- RbKSiS3 in C2/m: hybrid DFT (HSE06) computed band gap 3.8 eV
- cubic NaBa4Bi3O12 in Im-3m: hybrid DFT (HSE06) computed band gap 2.1 eV
- orthorhombic FrCuCmS3 in Cmcm: hybrid DFT (HSE06) computed band gap 0.0 eV
- rhombohedral K2ZnGeF6 in R-3: hybrid DFT (HSE06) computed band gap 4.8 eV
- triclinic C4H6ON2S2 in P-1: hybrid DFT (HSE06) computed band gap 3.7 eV
- SrHfN2 in P4/nmm: hybrid DFT (HSE06) computed band gap 2.6 eV
- tetragonal Li2YAsO in P4/mmm: hybrid DFT (HSE06) computed band gap 0.5 eV
- Sr2GeO4 in Ama2: hybrid DFT (HSE06) computed band gap 5.0 eV
- monoclinic K2PuBr6 in C2/m: hybrid DFT (HSE06) computed band gap 2.2 eV
- tetragonal NiPdS2 in P-4m2: hybrid DFT (HSE06) computed band gap 1.3 eV
- monoclinic TlPb2MnCl8 in P2/m: hybrid DFT (HSE06) computed band gap 0.6 eV
- monoclinic K3TiCl6 in P21/c: hybrid DFT (HSE06) computed band gap 2.8 eV